Computed values

| formula | symmetry | case | functional | remark | result |
|---|---|---|---|---|---|
| AuCu2InS4 | I-42m, no. 121 | - | rev-vdW-DF2 | doubtful: the average over energy may be far from the value at the Fermi level itself, and can even change the other way | density of states N(E) averaged over approximately EF ± 0.4 eV 0.583 states/eV per atom |
| PdAl6Ge2 | P31m, no. 157 | neutral antisite Ge on the Al sublattice (11-fold site), supercell of 27 atoms | HSE03 | - | density of states N(E) averaged over approximately EF ± 0.4 eV 0.280 states/eV per atom |
| TbCu4In | F-43m, no. 216 | substitutional Pd impurity at the Cu site, sublattice concentration 1/16 | DFT-HSE06 | - | density of states N(E) averaged over approximately EF ± 0.4 eV 0.292 states/eV per atom; degree of spin polarisation around EF -9.79 %; total spin moment per cell 24.6 μ_B; highest spin magnetic moment among all atomic sites 6.066 μ_B |
| IrSn2 | Fm-3m, no. 225 | substitutional Nb impurity at the Sn site, sublattice concentration 1/16 | DFT-r2SCAN | - | density of states N(E) averaged over approximately EF ± 0.4 eV 0.375 states/eV per atom |
| C15 TaV2 | Fd-3m, no. 227 | substitutional Au impurity at the vanadium site, sublattice concentration 1/16 | r2SCAN+SOC | - | density of states N(E) averaged over approximately EF ± 0.4 eV 0.700 states/eV per atom |
| Pd5PbSb | P4/mmm, no. 123 | - | DFT-PBEsol | - | density of states N(E) averaged over approximately EF ± 0.4 eV 0.393 states/eV per atom |
| Hf4NbC2N3 | Cm, no. 8 | substitutional Cl impurity at the C site (site 1 of 2), sublattice concentration 1/6 | BEEF-vdW | - | density of states N(E) averaged over approximately EF ± 0.4 eV 0.330 states/eV per atom |
| Rh2NiGa3 | P4/mmm, no. 123 | neutral Ni-site vacancy, supercell of 24 atoms | MS1 | - | density of states N(E) averaged over approximately EF ± 0.4 eV 0.397 states/eV per atom |
| Ti2WMoTe8 | P-6m2, no. 187 | neutral antisite Te on the W sublattice, supercell of 48 atoms | rVV10 | - | density of states N(E) averaged over approximately EF ± 0.4 eV 0.553 states/eV per atom |
| MgY4Rh5 | P4/mmm, no. 123 | neutral Y-site vacancy (14-fold site), supercell of 40 atoms | MS-PBEl | - | density of states N(E) averaged over approximately EF ± 0.4 eV 0.444 states/eV per atom |
| ordered Hf0.5Ti0.5Cr2 | F-43m, no. 216 | - | MS-PBEl | - | density of states N(E) averaged over approximately EF ± 0.4 eV 0.685 states/eV per atom |
| TiPdAu6 | C2/m, no. 12 | substitutional Cd impurity at the Pd site, sublattice concentration 1/4 | BEEF-vdW | - | density of states N(E) averaged over approximately EF ± 0.4 eV 0.577 states/eV per atom |
| Hf3NbS8 | P-3m1 | neutral S vacancy (site 2 of 4), 36-atom cell | rVV10 | - | density of states N(E) averaged over approximately EF ± 0.4 eV 0.232 states/eV per atom |
| Pd3AuP8 | R-3 | - | r2SCAN+D3(BJ) | - | density of states N(E) averaged over approximately EF ± 0.4 eV 0.350 states/eV per atom |
| CaSc2Cu9 | C2/m, no. 12 | neutral antisite Cu on the Sc sublattice, supercell of 36 atoms | DFT-r2SCAN | doubtful: the k-mesh, or the interpolation on it, may be too coarse | density of states N(E) averaged over approximately EF ± 0.4 eV 0.528 states/eV per atom |
| SrCaPd4Sn2 | P-6m2, no. 187 | substitutional Sb impurity at the Sn site, sublattice concentration 1/8 | vdW-DF2 | - | density of states N(E) averaged over approximately EF ± 0.4 eV 0.502 states/eV per atom |